Ba$_3$PbTi$_2$Nb$_2$O$_{12}$ (I4mm, No. 107) by r2SCAN meta-GGA => volume 13.2 Å³ per atom
HfPdNi (I4mm, No. 107), (110) face, slab thickness = 11.6 Å by mBEEF (remark: doubtful: it includes the strain energy of another functional's geometry) => surface energy 1.52 J/m²
Sc$_4$RhPt$_2$Zn (R$\bar{3}$m, No. 166) by PET-MAD-S 1.6 (machine-learned potential) => elastic constant C44 40.24 GPa, Poisson's ratio (Hill average) 0.332, longitudinal speed of sound in a polycrystal 4.584 km/s, transverse speed of sound in a polycrystal 2.297 km/s, elastic Debye temperature 296.0 K
Co$_8$Sn (I4/mmm, No. 139) by r2SCAN+rVV10 => net magnetic moment 1.57 μB per atom
Co2NiGa3 (P-3m1) by PBEsol+DMFT => largest lasting moment of a d shell in the paramagnet 0.413 μB, largest instantaneous moment of a d shell 1.385 μB, mass enhancement of the quasiparticles 1.542
Sc$_2$InN$_3$ (P2/m, No. 10), Ga$_{\mathrm{In}}$, on 1 of 4 sublattice sites by PET-OMat-S+D3(BJ) (machine-learned potential) => substitution energy -0.48 eV
NiMn2O4 (Imma), neutral Ni vacancy, 28-atom cell, from the pure elements by BLYP (remark: doubtful: it includes the strain energy of another functional's geometry) => formation energy 0.84 eV
CaYAuGe (F$\bar{4}$3m, No. 216), (110) face, slab thickness = 7.5 Å by HSE06 hybrid DFT (remark: doubtful) => density of states within about 0.2 eV of the Fermi level 0.168 states/eV per atom